[B3LYP-D4/C-PCM with 12 explicit outer waters] [Ru(NO3)(OH)(H2O)4] dissolved in water, octahedral, singlet, ligand bound by 1 O; ligand, in any protonation state: nitrate: ⟨r(Ru–O_lig)⟩ = 2.084 Å, ⟨r(Ru–OOH)⟩ = 2.111 Å, ⟨r(Ru–OH2)⟩ = 2.148 Å, number of hydrogen bonds donated to outer-sphere water molecules = 8, no. of H-bonds accepted from outer H₂O = 6